Relaxed structures from a DFT study of interstitial O near the interface of amorphous HfO2 on amorphous SiO2

They can include metastable forms and reference structures, such as a clean host or a free molecule. Learned potentials proposed many of the starting structures, and made any amorphous part.

A periodic cell (Hf80O301Si70), relaxed in HSE06:
451
Lattice="11 11 0 -11 11 0 0 0 24.3671" pbc="T T T"
O -3.951 14.671 0.06
O 7.014 14.671 0.05
Hf -2.958 18.353 0.097
Hf -2.992 7.361 0.154
Hf -7.75 10.747 0.241
Hf 3.356 10.781 0.197
Si -3.009 13.338 0.162
Si 7.995 13.379 0.176
O 0.742 19.655 0.426
O 1.245 14.257 0.542
O 1.163 3.285 0.569
O 0.851 8.774 0.631
Hf -6.7 7.595 0.886
Hf 4.34 7.6 0.902
O -3.987 12.202 0.85
O 7.053 12.261 0.941
O -1.674 13.772 1.022
O -1.697 2.823 1.068
Hf -0.426 4.656 1.147
Hf -0.38 15.59 1.096
O -4.796 8.008 1.214
O 6.264 8.008 1.214
Hf -0.229 21.255 1.233
O -9.467 11.241 1.284
O 1.704 11.284 1.27
O -2.01 8.703 1.415
Hf -0.145 10.476 1.431
O -2.246 16.802 1.374
O -1.983 19.699 1.397
O -2.296 5.832 1.504
Hf -3.744 10.092 1.48
Hf 7.28 10.091 1.484
O 3.514 9.304 1.845
O -7.617 9.263 1.86
O -7.078 11.866 1.876
O 4.014 11.934 1.851
O -2.007 11.141 1.991
O 9.081 11.146 1.959
Hf -8.811 13.108 2.079
Hf 2.251 13.118 2.069
O 0.647 5.9 2.282
O 0.642 16.837 2.284
O 3.447 6.713 2.474
O -6.833 14.358 2.487
O 4.161 14.4 2.543
O 3.433 17.692 2.472
Hf -5.381 12.926 2.685
Hf 5.667 12.984 2.698
O 0.138 12.318 2.84
O -3.645 13.959 2.776
O -5.206 10.792 2.917
O 5.847 10.832 2.91
O 0.193 20.055 2.922
O 0.225 1.606 2.999
O 0.179 9.157 3.012
O 7.4 14.031 2.976
Hf -3.131 15.911 3.011
Hf -1.727 1.905 3.085
Hf -1.766 12.877 3.107
O -1.199 15.099 3.14
O -1.159 4.146 3.228
Hf -3.084 4.982 3.247
Hf 1.62 7.655 3.206
Hf 1.621 18.582 3.235
O -3.48 9.162 3.321
O 7.563 9.194 3.321
O 1.68 3.578 3.421
Hf -1.683 8.312 3.417
O 1.46 14.416 3.413
Hf -1.67 19.265 3.43
Hf -7.331 10.441 3.497
Hf 3.723 10.475 3.471
O -5.026 16.392 3.64
Hf 3.941 5.036 3.657
O -5.007 5.513 3.654
Hf 4.023 16.108 3.699
O -8.464 12.016 3.936
O 2.55 12.026 3.9
O -2.752 17.595 4.207
Hf 0.407 5.023 4.323
O -2.656 6.698 4.346
O 8.222 11.619 4.349
Hf 0.335 15.957 4.315
O -0.084 7.127 4.399
O 2.756 8.799 4.424
O -2.839 11.611 4.366
O -0.122 18.071 4.41
O -8.275 8.744 4.465
O 2.194 6.025 4.601
O -5.64 12.721 4.634
O 5.4 12.714 4.637
O 2.162 16.952 4.584
Hf -4.362 10.132 4.849
Hf 6.653 10.211 4.833
Hf 1.124 2.017 5.002
Hf 1.14 12.952 5.013
O -3.027 14.927 5.003
O -1.001 2.353 5.202
O -6.353 10.179 5.201
O 4.652 10.247 5.205
O -0.937 13.258 5.155
O -1.718 9.113 5.323
O 3.852 14.884 5.325
O -1.685 20.047 5.31
O 3.902 3.928 5.353
O -3.333 4.456 5.449
O 6.129 8.303 5.426
O 4.503 6.377 5.529
O -4.871 8.194 5.459
Hf -4.45 17.379 5.516
O 4.474 17.291 5.572
Hf -4.449 6.253 5.709
O 0.314 11.13 5.718
O -10.709 11.2 5.699
O 1.277 3.91 5.823
O 1.232 14.877 5.821
O -0.804 5.326 6.023
O -0.876 16.312 6.02
Hf -6.892 8.38 6.14
Hf 4.106 8.428 6.13
Hf -1.788 11.304 6.064
Hf 9.209 11.397 6.093
Hf -1.161 7.319 6.222
O -3.631 15.508 6.169
Hf 4.459 13.215 6.343
Hf -1.144 18.311 6.278
Hf -6.544 13.217 6.36
Hf -1.89 3.653 6.59
Hf 2.763 5.188 6.595
O -8.561 12.671 6.63
O 2.434 12.668 6.629
Hf 2.723 16.157 6.585
O -3.708 10.659 6.687
O 7.309 10.709 6.677
Hf -1.773 14.55 6.672
O -2.99 17.916 7.026
O -2.939 6.804 7.072
O 0.47 8.04 7.143
O 0.487 19.07 7.141
O -2.594 12.806 7.165
O 8.382 12.875 7.171
Hf 0.831 21.115 7.248
Hf 0.819 10.076 7.293
O 3.14 7.054 7.427
O -8.226 9.724 7.35
O 2.779 9.75 7.351
O 3.139 18.022 7.441
O -6.112 11.547 7.519
O 4.898 11.584 7.543
O 5.912 13.912 7.59
O -5.115 13.842 7.669
O -1.207 10.319 7.784
O 9.811 10.352 7.764
O 3.425 3.716 7.95
O -5.93 8.747 7.896
O 5.076 8.752 7.901
O 3.42 14.709 7.942
O 0.022 3.076 8.029
O 1.274 5.514 8.045
O -0.012 14.088 8.007
O 1.237 16.525 8.029
O -5.158 5.79 8.082
O 5.77 5.786 8.181
Hf -4.229 11.976 8.234
Hf 6.773 12.01 8.241
Hf 1.847 2.281 8.517
O -2.182 4.276 8.502
Hf 1.835 13.269 8.521
O -2.164 15.267 8.567
O -10.099 11.491 8.707
O 0.86 11.508 8.711
Hf 1.69 7.411 8.812
Hf 1.678 18.429 8.8
Hf 4.041 10.345 8.948
Hf -6.975 10.354 8.943
Hf -3.24 17.043 8.873
Hf -3.199 6.056 8.965
Hf 5.119 15.03 9.237
O -1.215 17.541 9.221
Hf -0.163 4.655 9.262
O -1.198 6.521 9.252
Hf -6.093 7.382 9.343
Hf -5.891 15.021 9.272
Hf -0.183 15.677 9.282
Hf 4.911 7.375 9.353
O -7.653 12.295 9.511
O 3.324 12.285 9.505
O 0.438 8.951 9.582
O -4.907 10.456 9.587
O 6.114 10.459 9.582
O 0.433 19.965 9.582
O -7.811 8.497 9.664
O 3.19 8.511 9.661
Hf 10.105 10.838 9.743
O -2.57 12.146 9.656
O 8.44 12.147 9.652
O -4.066 7.62 9.81
O 6.952 7.594 9.818
Hf -0.929 10.842 9.751
O 3.802 16.799 9.93
O 3.744 5.831 9.956
O 5.974 13.223 10.04
O -5.029 13.218 10.108
O -4.121 4.641 10.192
O -4.12 15.642 10.194
O 1.397 3.558 10.304
O 1.394 14.549 10.274
O 1.053 6.272 10.504
O 1.059 17.278 10.498
O 9.068 9.301 10.647
Hf -3.024 13.947 10.587
Hf 7.989 13.931 10.586
O -1.935 9.29 10.66
O -1.148 3.715 10.91
Hf -0.589 7.693 10.89
O -1.143 14.72 10.929
Hf -0.602 18.705 10.882
Hf -3.947 9.368 10.996
Hf 7.061 9.359 10.985
O 3.996 14.65 11.008
O -7.011 14.663 11.038
O -0.173 0.931 11.165
O -0.173 11.912 11.174
O -5.879 8.348 11.29
O 5.132 8.35 11.296
O -7.101 10.598 11.274
O 3.919 10.599 11.26
Hf -6.787 12.683 11.404
Hf 4.202 12.679 11.393
Hf 2.593 5.093 11.473
Hf 2.607 16.076 11.459
Hf 0.291 2.637 11.921
O -2.042 6.636 11.853
Hf 0.283 13.631 11.9
O -2.012 17.662 11.899
Si -6.818 9.316 12.211
Si 4.185 9.32 12.207
O -3.666 10.899 12.165
O 7.335 10.881 12.177
O -8.622 12.905 12.367
O 2.382 12.896 12.352
O -3.149 13.447 12.447
O 7.863 13.429 12.44
O 0.355 7.837 12.585
O 0.347 18.95 12.565
O -5.566 12.566 12.929
O 5.443 12.573 12.901
O 1.006 4.372 13.022
O 3.492 5.941 13.023
O -3.734 8.2 12.954
O 7.259 8.211 12.981
O -8.066 8.705 13.031
O 2.906 8.727 12.99
O 1.063 15.37 12.957
O 3.504 16.895 13.023
Si -3.999 12.199 13.051
Si 7.004 12.188 13.051
Si -2.618 7.024 13.284
Si -2.597 18.069 13.32
O -5.779 9.733 13.417
O 5.207 9.742 13.426
O 0.338 1.946 13.809
Si 1.841 12.44 13.845
O 0.334 12.975 13.793
Si -9.146 12.434 13.861
O -9.058 10.858 13.99
O 1.883 10.863 13.961
O -3.307 5.814 14.093
Si 0.042 7.587 14.135
Si -4.817 8.66 14.132
O -3.274 16.866 14.147
Si 0.059 18.636 14.109
Si 6.18 8.689 14.157
O -1.325 15.178 14.235
O -1.565 7.753 14.28
Si 2.252 9.37 14.342
O -1.542 18.811 14.305
O -1.351 4.178 14.407
Si 4.333 6.072 14.385
O -5.609 7.294 14.389
Si -8.703 9.364 14.384
Si 0.267 15.586 14.404
Si 4.348 17.034 14.385
Si 0.249 4.571 14.492
O 5.374 7.336 14.458
O -3.545 11.914 14.575
O 7.44 11.928 14.586
O -5.911 15.649 14.595
O 5.058 15.591 14.636
O 0.443 17.169 14.616
O 0.427 6.152 14.73
O 0.931 8.665 14.926
O -8.177 13.114 14.935
O 2.808 13.118 14.918
O 0.971 19.657 14.95
Si -2.568 15.769 15.113
Si -2.638 4.81 15.184
O -3.926 9.368 15.275
O 7.09 9.403 15.288
O 3.339 9.35 15.525
O -7.628 9.346 15.585
Si -3.356 10.845 15.743
Si 7.746 10.857 15.731
O -3.751 14.829 15.723
O -3.79 3.822 15.782
O 3.468 6.296 15.755
O 0.732 14.923 15.799
O 3.547 17.328 15.779
O 0.746 3.892 15.872
Si -5.362 14.944 15.948
Si 5.591 14.877 15.998
O 9.319 10.929 16.157
O -5.996 13.485 16.246
O -1.828 10.906 16.296
O 4.938 13.417 16.301
O -2.052 5.661 16.427
Si -7.526 13.006 16.403
Si 3.38 12.985 16.419
O -1.835 16.444 16.38
O 0.268 12.481 16.825
O 0.413 1.414 16.86
Si 3.389 9.953 17.014
O -4.261 11.246 17.013
O -7.724 11.534 17.001
O 3.048 11.517 16.979
Si 0.976 2.933 17.147
Si -7.613 9.945 17.08
O 7.028 11.254 17.113
Si 0.879 13.981 17.098
Si 4.168 6.186 17.217
O -5.907 15.844 17.202
Si 4.324 17.223 17.206
O 5.039 15.761 17.256
O 2.578 2.933 17.384
O -5.404 7.212 17.369
Si 10.087 11.639 17.407
O 2.477 13.935 17.373
O 5.212 7.376 17.545
O 4.88 9.902 17.512
Si -1.008 11.693 17.457
O -6.215 9.649 17.771
Si -2.106 16.733 17.933
Si -2.004 5.756 18.029
O 2.474 9.061 17.99
O -8.667 9.164 18.02
O -3.461 17.53 18.076
O -1.757 1.782 18.212
Si -4.836 10.32 18.181
Si 6.228 10.363 18.169
O -1.882 12.844 18.218
O 3.038 6.42 18.355
O 0.131 14.508 18.442
O 3.272 17.632 18.356
O 0.262 3.412 18.524
O -0.659 6.51 18.5
O -3.901 9.046 18.519
O 10.401 10.527 18.545
O -0.892 17.611 18.491
O -3.208 6.578 18.638
Si -4.461 7.53 18.642
Si 6.415 7.493 18.613
O 6.991 9.002 18.601
O -0.594 10.651 18.627
O -2.183 4.296 18.667
O -2.314 15.37 18.759
Si -1.337 14.133 19.044
Si -1.237 3.071 19.051
Si 2.648 7.851 19.055
Si 2.603 18.941 19.059
O -5.037 11.222 19.482
O 5.969 11.253 19.472
O 1.213 18.497 19.658
O 1.269 7.657 19.809
Si -0.269 7.245 19.883
Si -0.336 18.221 19.863
O -5.196 7.237 20.046
O 5.974 7.044 20.111
Si -1.098 10.214 20.108
Si 9.919 10.209 20.061
O 3.739 8.326 20.167
O -1.103 8.604 20.171
O -7.467 8.453 20.297
O -1.072 19.611 20.254
O -2.584 10.757 20.421
O 8.438 10.767 20.366
Si 7.029 11.495 20.647
O -1.329 2.866 20.667
Si -3.995 11.488 20.669
O -1.353 13.879 20.653
O -3.817 13.075 20.775
O 7.209 13.079 20.789
O -0.5 6.206 21.109
Si 4.776 7.505 21.103
Si -6.346 7.604 21.107
O 10.931 10.942 21.098
O -0.546 17.144 21.059
O -0.113 10.872 21.214
Si -2.645 2.85 21.618
Si -2.669 13.842 21.606
O 3.955 6.252 21.707
O 3.915 17.286 21.68
O -3.202 4.315 21.987
O -4.682 10.946 22.013
O 6.364 10.927 21.991
O -3.223 15.307 21.98
O -5.631 8.487 22.278
O 5.438 8.461 22.255
O 1.037 18.502 22.507
O 0.977 1.876 22.591
Si -10.577 11.338 22.575
O 0.996 12.868 22.582
O 5.194 15.233 22.636
Si -0.322 17.558 22.611
Si -0.362 6.62 22.671
O 0.997 7.553 22.677
Si 0.43 11.333 22.654
O 2.597 15.109 22.743
O -5.814 15.195 22.689
O 2.583 4.106 22.794
Si 3.869 16.147 22.843
Si 3.872 5.126 22.885
O -9.281 10.284 22.905
Si -4.908 9.735 23.018
Si 6.163 9.712 22.993
O 1.738 10.295 22.973
O -2.472 13.035 23.01
O 8.545 13.056 23.037
Si -4.321 4.621 23.129
O -1.621 7.469 23.142
Si -4.321 15.604 23.141
O -1.563 18.42 23.117
Si 1.585 19.664 23.446
Si 1.936 2.81 23.526
Si 1.997 13.793 23.477
O -4.229 6.142 23.565
Si 1.595 8.707 23.593
O -4.233 17.137 23.556
O -0.252 5.372 23.704
O -0.169 16.328 23.655
O -7.845 8.61 23.828
O 3.199 8.623 23.848
O -3.545 9.343 23.802
O 7.531 9.335 23.775
O 10.413 10.99 23.753
O -0.528 11.055 23.892
O 3.139 12.789 24.033
O -7.966 12.794 24.149
O 3.926 5.917 24.282
O -5.806 10.276 24.265
O 5.305 10.271 24.264
O 3.913 16.92 24.254

A periodic cell (Hf80O301Si70, charge -1, net moment 1 μB), relaxed in HSE06:
451
Lattice="11 11 0 -11 11 0 0 0 24.3671" pbc="T T T"
O -3.852 14.819 0.128
O 7.079 14.813 0.05
Hf -2.981 7.393 0.164
Hf -7.698 10.749 0.24
Si -3.026 13.399 0.185
Si 7.977 13.461 0.183
Hf 3.4 10.641 0.324
O 1.192 3.285 0.534
O 1.237 14.264 0.524
O 0.86 19.733 0.659
O 0.937 8.726 0.807
Hf -6.694 7.57 0.929
O -4.037 12.31 0.886
O 6.962 12.389 0.893
O 6.27 8.302 0.977
O -1.666 13.766 1.024
O -1.714 2.863 1.089
Hf 4.505 7.341 1.061
Hf -0.309 15.493 1.125
Hf -0.41 4.608 1.182
O -4.79 8.008 1.206
O -1.967 19.941 1.232
O -9.351 11.246 1.333
O -2.02 8.759 1.42
Hf 7.216 10.217 1.379
O 1.723 11.255 1.375
O -2.329 5.899 1.536
Hf -3.766 10.132 1.474
Hf -0.155 10.505 1.519
Hf -0.241 21.443 1.455
O -2.385 17.41 1.65
O -7.492 9.293 1.849
O 3.765 9.303 1.914
O 8.938 11.272 1.925
O -7.031 11.901 1.867
O 4.051 11.907 1.913
O -2.056 11.199 1.964
Hf 2.327 13.121 2.042
Hf -8.769 13.126 2.051
O 5.641 5.855 2.166
O 0.63 16.841 2.24
O 0.597 5.885 2.312
O 3.272 6.745 2.542
O 4.085 14.41 2.532
O 3.358 17.7 2.492
O -6.927 14.35 2.554
Hf -5.407 12.965 2.722
Hf 5.642 13.005 2.727
O 0.089 1.309 2.921
O -5.214 10.82 2.927
O 0.057 12.299 2.908
O -3.692 14.06 2.863
Hf -3.566 16.136 2.852
O 5.935 10.9 2.976
O 7.353 14.053 2.991
O -1.35 15.221 3.035
O 0.009 20.036 2.977
Hf -1.804 1.909 3.111
O 7.463 9.056 3.123
O 0.085 9.195 3.095
Hf -1.859 12.955 3.092
Hf -1.861 19.024 3.112
O -1.255 4.156 3.245
Hf -3.146 5.012 3.22
Hf 1.537 7.655 3.235
Hf 1.483 18.601 3.193
O -3.538 9.168 3.303
O 1.356 3.427 3.362
Hf -1.753 8.301 3.407
O 1.361 14.433 3.353
Hf -7.348 10.46 3.473
Hf 3.787 10.486 3.519
Hf 4.192 5.164 3.615
O -5.094 5.482 3.651
Hf 3.921 16.115 3.71
O -8.484 12.046 3.906
O 2.552 12.055 3.908
Hf 0.167 15.948 4.249
Hf 0.349 4.993 4.33
O -2.913 11.64 4.341
O 8.19 11.571 4.35
O -2.959 17.499 4.275
O -0.267 18.026 4.302
O -2.761 6.697 4.361
O -0.203 7.11 4.384
O -8.356 8.754 4.41
O 2.721 8.84 4.436
O -4.92 15.83 4.364
O 2.079 6.038 4.644
O 5.266 12.807 4.64
O 2.017 16.94 4.604
O -5.671 12.673 4.652
Hf 6.794 9.959 4.803
Hf -4.415 10.132 4.835
Hf 1.065 12.938 4.914
Hf 1.069 1.974 4.958
O -1.059 13.335 5.095
O -1.051 2.34 5.179
O -6.41 10.159 5.192
O 4.783 10.157 5.189
O -1.984 19.991 5.156
O 3.792 3.896 5.292
O -1.813 9.114 5.321
O 3.625 14.863 5.313
O -4.945 8.181 5.434
O -3.406 4.451 5.466
O 4.424 6.364 5.461
O 6.126 8.126 5.475
O -10.776 11.156 5.644
O 4.397 17.255 5.555
Hf -4.514 6.242 5.7
O 0.229 11.175 5.668
O 1.217 3.862 5.801
O 0.944 14.829 5.848
Hf -4.484 17.176 5.816
O -0.861 5.321 6.039
Hf -1.86 11.329 6.028
O -1.058 16.325 5.952
Hf -6.965 8.354 6.097
Hf 4.11 8.387 6.086
Hf 9.153 11.396 6.079
Hf -1.257 18.401 6.12
Hf -1.224 7.323 6.206
Hf -6.604 13.244 6.315
Hf 4.362 13.228 6.336
O -3.225 15.472 6.398
Hf 2.716 5.176 6.495
Hf -1.948 3.651 6.561
O -8.621 12.625 6.594
O 2.336 12.663 6.629
Hf 2.556 16.146 6.564
O -3.749 10.702 6.673
O 7.285 10.664 6.674
Hf -1.415 14.499 6.827
O -2.996 6.807 7.067
O 0.43 8.056 7.092
O 8.311 12.875 7.138
O -2.935 17.953 7.107
O 0.394 19.071 7.062
Hf 0.789 10.095 7.217
O -2.543 12.859 7.167
Hf 0.8 21.106 7.191
O -8.26 9.696 7.334
O 2.735 9.69 7.349
O 3.187 7.004 7.442
O 3.019 17.996 7.377
O -6.138 11.585 7.53
O 4.821 11.571 7.514
O -5.097 13.896 7.554
O 5.835 13.905 7.573
O -1.22 10.34 7.749
O 9.78 10.29 7.711
O 3.399 3.675 7.911
O -5.981 8.696 7.864
O 5.059 8.753 7.878
O 3.345 14.712 7.945
O -0.008 3.061 8.016
O 1.241 5.53 7.998
O 1.122 16.51 8.047
O -5.188 16.788 8.011
O -5.199 5.782 8.077
Hf -4.243 12.025 8.208
Hf 6.711 11.971 8.182
O 0.047 14.049 8.218
Hf 1.817 2.259 8.471
O -2.217 4.252 8.488
Hf 1.876 13.218 8.56
Hf 1.675 7.427 8.734
O -10.163 11.478 8.652
O 0.88 11.457 8.69
O -2.049 15.199 8.739
Hf 1.61 18.431 8.761
Hf -3.227 6.04 8.943
Hf -6.983 10.335 8.907
Hf 4.011 10.298 8.931
Hf -3.171 16.979 8.86
Hf -0.173 4.653 9.217
Hf -5.908 14.994 9.213
Hf 5.093 15.016 9.223
O -1.233 6.503 9.258
Hf 4.911 7.34 9.287
Hf -6.113 7.363 9.346
O -1.215 17.5 9.366
O 0.416 8.947 9.548
O -4.91 10.439 9.545
O 6.083 10.428 9.546
O -7.717 12.245 9.496
O 3.344 12.256 9.536
Hf -0.139 15.689 9.493
O -7.842 8.452 9.636
O -2.571 12.147 9.646
O 8.416 12.11 9.583
O 0.412 19.949 9.559
O 3.189 8.461 9.656
Hf -0.919 10.823 9.721
Hf 10.067 10.816 9.687
O 6.947 7.516 9.79
O -4.083 7.598 9.812
O 3.826 5.759 9.911
O 3.809 16.761 9.932
O -5.047 13.198 10.016
O 5.967 13.197 10.018
O -4.153 15.615 10.128
O -4.143 4.62 10.168
O 1.386 3.556 10.261
O 1.443 14.542 10.389
O 1.081 6.291 10.463
Hf 7.992 13.909 10.499
O 1.092 17.277 10.533
O -1.944 9.278 10.628
O 9.061 9.267 10.626
Hf -2.983 13.954 10.553
O -1.156 3.71 10.866
Hf -0.575 7.691 10.872
Hf 7.046 9.303 10.925
Hf -0.588 18.723 10.929
Hf -3.952 9.367 10.963
O -7.025 14.616 10.985
O 4.03 14.625 11.037
O -0.198 0.912 11.106
O -0.142 11.892 11.141
O -1.114 14.67 11.075
O -7.101 10.569 11.247
O -5.884 8.332 11.287
O 5.133 8.314 11.264
O 3.911 10.564 11.271
Hf 2.599 5.064 11.414
Hf 4.252 12.647 11.399
Hf -6.806 12.651 11.364
Hf 2.644 16.054 11.479
Hf 0.269 2.618 11.864
O -1.993 6.659 11.916
Hf 0.334 13.559 11.976
O -1.934 17.601 11.954
O 7.335 10.837 12.09
O -3.672 10.891 12.144
Si -6.814 9.307 12.206
Si 4.205 9.281 12.2
O -8.635 12.87 12.325
O 2.439 12.859 12.391
O -3.188 13.448 12.413
O 7.909 13.383 12.354
O 0.374 7.956 12.553
O 0.368 18.957 12.611
O 1.023 4.357 12.938
O 7.292 8.152 12.928
O -5.585 12.542 12.895
O 5.501 12.541 12.902
O 3.496 5.867 12.992
O -3.723 8.221 12.974
O -8.065 8.71 13.03
Si 7.064 12.144 12.979
Si -4.013 12.194 13.025
O 1.068 15.318 13.046
O 3.527 16.919 13.023
O 2.976 8.666 13.05
Si -2.574 7.089 13.331
Si -2.566 18.03 13.342
O -5.777 9.74 13.408
O 5.249 9.705 13.402
O 0.317 1.937 13.754
Si -9.167 12.43 13.823
O 0.394 12.841 13.841
Si 1.933 12.409 13.894
O -9.086 10.856 13.991
Si 0.087 7.651 14.098
Si 6.207 8.619 14.099
Si -4.809 8.687 14.145
O 2.113 10.848 14.065
Si 0.067 18.629 14.15
O -3.257 5.909 14.19
O -3.258 16.835 14.168
O -1.35 4.19 14.261
Si 4.341 6.016 14.349
O -1.513 7.85 14.299
O -1.537 18.803 14.335
Si 0.248 4.591 14.387
O -5.61 7.33 14.439
O 5.392 7.269 14.365
Si 2.378 9.326 14.419
Si -8.701 9.367 14.382
O -1.32 15.137 14.356
Si 4.354 17.065 14.391
O 7.58 11.848 14.481
Si 0.271 15.573 14.475
O 0.439 6.173 14.604
O -3.533 11.917 14.552
O -5.922 15.59 14.604
O 5.097 15.639 14.626
O 0.432 17.159 14.665
O 1.013 8.66 14.941
O -8.209 13.14 14.891
O 2.849 13.19 14.945
O 0.991 19.648 14.983
Si -2.57 4.799 15.156
O 7.128 9.307 15.23
Si -2.585 15.758 15.179
O -3.918 9.401 15.29
O 3.432 9.271 15.643
O -7.602 9.364 15.562
O 3.516 6.303 15.732
Si 7.68 10.796 15.675
Si -3.304 10.872 15.738
O -3.751 3.849 15.763
O 0.715 3.913 15.777
O -3.773 14.807 15.772
O 3.49 17.314 15.756
O 0.75 14.913 15.871
Si -5.392 14.907 15.979
Si 5.634 14.946 15.992
O -1.765 10.932 16.282
O 9.166 10.874 16.333
O -6.074 13.465 16.292
O 4.984 13.498 16.32
O -1.834 5.472 16.424
Si -7.625 13.015 16.388
Si 3.445 13.022 16.431
O -1.91 16.511 16.435
O 0.26 1.473 16.821
O 6.664 11.224 16.838
O -7.93 11.543 16.949
O 3.175 11.524 16.934
O 0.337 12.455 16.889
O -4.144 11.294 17.042
Si 0.867 2.98 17.079
Si 3.361 9.947 17.108
Si -7.634 9.976 17.052
Si 4.266 6.247 17.177
Si 0.931 13.962 17.159
O -5.915 15.836 17.219
O 5.093 15.864 17.233
Si 4.204 17.23 17.214
O 2.466 2.949 17.351
O 5.436 7.347 17.38
O 2.531 13.923 17.422
O -5.706 7.392 17.483
Si -0.965 11.682 17.489
Si 10.001 11.673 17.476
O -6.215 9.885 17.727
O 4.72 9.793 17.906
Si -2.076 5.73 17.991
O -8.615 9.096 17.98
O 2.308 9.133 18.022
Si -2.027 16.76 18.013
Si 6.16 10.416 18.118
O -3.394 6.573 18.178
Si -4.804 10.4 18.19
O 3.172 6.578 18.321
O -1.826 12.84 18.256
O 9.133 12.818 18.256
O 3.08 17.494 18.347
O 0.128 3.509 18.425
O -3.284 17.642 18.36
O 7.052 9.119 18.497
O 0.195 14.48 18.512
O -0.715 17.537 18.52
O -0.829 6.54 18.584
Si -4.554 7.549 18.605
Si 6.487 7.599 18.586
O -3.973 9.059 18.555
O 10.436 10.631 18.637
O -0.579 10.63 18.662
O -2.321 4.342 18.768
O -2.253 15.364 18.779
Si -1.322 3.124 19.059
Si 2.591 7.913 19.066
Si -1.286 14.128 19.09
Si 2.617 18.898 19.052
O 6.111 11.477 19.297
O -4.972 11.299 19.493
O 1.222 7.544 19.763
O 1.248 18.648 19.803
Si -0.324 7.231 19.941
Si -0.287 18.241 19.902
O 5.876 7.233 20.035
O -5.064 7.132 20.085
Si 9.915 10.212 20.121
O -7.315 8.385 20.177
O -1.109 8.614 20.244
Si -1.058 10.222 20.163
O -1.121 19.6 20.198
O 3.587 8.402 20.251
O 8.446 10.803 20.412
O -2.525 10.816 20.47
Si 7.052 11.591 20.58
O -1.286 2.908 20.676
Si -3.944 11.547 20.691
O -1.319 13.901 20.705
O -3.785 13.139 20.781
O 7.256 13.161 20.797
Si -6.256 7.57 21.094
Si 4.708 7.593 21.098
O -0.468 17.168 21.108
O -0.5 6.21 21.183
O -0.091 21.852 21.225
O -0.028 10.821 21.264
Si -2.6 2.91 21.637
Si -2.652 13.899 21.636
O 4.001 6.257 21.677
O 3.952 17.297 21.703
O 6.215 10.984 21.792
O -3.141 4.388 21.976
O -4.643 10.995 22.02
O -3.187 15.371 22.012
O -5.596 8.54 22.224
O 5.381 8.542 22.236
O 1.009 1.843 22.584
O 1.112 12.78 22.605
O 5.251 15.255 22.617
O 2.621 4.07 22.716
Si -0.335 6.607 22.746
Si -10.564 11.311 22.674
Si 0.52 11.25 22.718
O -5.758 15.225 22.717
Si -0.344 17.581 22.673
O 1.05 18.459 22.72
O 1.057 7.482 22.81
O 2.653 15.072 22.756
Si 3.887 5.123 22.851
Si 6.109 9.839 22.892
Si 3.911 16.138 22.856
Si -4.872 9.763 23.002
O -9.274 10.251 22.997
O -2.512 13.076 23.036
O -1.559 18.527 23.041
Si -4.274 4.704 23.098
O 1.795 10.191 23.09
O 8.555 13.118 23.056
O -1.557 7.511 23.207
Si -4.284 15.694 23.172
Si 1.97 2.8 23.493
O -4.217 6.241 23.479
Si 2.057 13.757 23.503
O 7.536 9.535 23.588
O -4.221 17.229 23.563
Si 1.597 19.656 23.62
O -0.292 5.33 23.741
O -0.344 16.338 23.727
Si 1.678 8.604 23.758
O -3.517 9.366 23.794
O -7.798 8.589 23.864
O -0.468 11.029 23.941
O 10.473 11.054 23.905
O 3.272 8.527 24.022
O 5.307 10.512 24.133
O -7.926 12.799 24.13
O 3.14 12.81 24.223
O 3.846 5.872 24.255
O -5.744 10.317 24.259
O 3.945 16.886 24.277
Hf -2.991 18.591 24.359
